Calculated properties

Ti₂WMoTe₈ (P6̄m2), neutral missing titanium atom (V_Ti), 48-atom cell by DFT-LDA → density of states within about 0.4 eV of the Fermi level 0.363 states/eV per atom
Mg₉LaY₂ (R3̄m), barium on the lanthanum site (Ba_La), 1 in 4 by r²SCAN → density of states within about 0.4 eV of the Fermi level 0.802 states/eV per atom